DFT-r2SCAN predicts that a (11-20)-oriented surface of hexagonal GaNiLa (P63/mmc, #194) (6.4 Å thick) has a surface energy of 1.26 J m-2. DFT-r2SCAN gives a (1 1 0)-oriented surface of tetragonal Sr2SbBr (I41/amd, #141) (9.2 Å thick) a surface energy of 0.64 J m-2. DFT-r2SCAN gives neutral V_Sb (site 3 of 3) in a sheet of Sb6STe8 (periodic cell with 30 atoms) (remark: doubtful) a work function of 5.41 eV. DFT-HSE06 gives Bi_Pd in MoSi2-type PdTi2 (I4/mmm, #139) (1 in every 9 substituted) a density of states N(E) averaged over approximately EF ± 0.4 eV of 0.495 states/eV per atom. DFT-PBEsol gives tetragonal ordered Sc0.625Al0.375N (P4mm, #99) a calculated energy of the lowest unoccupied state relative to the highest occupied state of 0.145 eV. DFT-HSE06 predicts that the (100) surface of HfTiCu3 (P4/nmm) (7.9 Å film) has a calculated bandgap of 0.00 eV. r2SCAN+rVV10 predicts that a (0 1 0)-oriented surface of orthorhombic Pt3FeV2 (Cmmm, #65) (5.7 Å thick) (remark: not the ground state; doubtful: it includes the strain energy of another functional's geometry) has a surface energy of 3.04 J m-2. DFT-PBEsol gives trigonal Mg2EuSb2 (P-3m1, #164) a density of states N(E) averaged over approximately EF ± 0.4 eV of 1.412 states/eV per atom, a spin polarisation of the electronic states near the Fermi level of 96.95 % and a largest local spin magnetic moment μ_spin of 6.829 μ_B.